Formula  Symmetry  Case  Theory  Computed smallest direct gap [eV]
Pb3CdSnTe5  No. 160  +1.6% biaxial strain in the (0001) plane  SCAN  0.711
tetragonal BaWO4  -  -  WC  4.731
2H-YCuO2  P63/mmc  -4.5% biaxial strain in the (0001) plane  PBEsol  2.697
In2AlPAs2  P3m1  at 1.5 GPa  PBEsol  0.477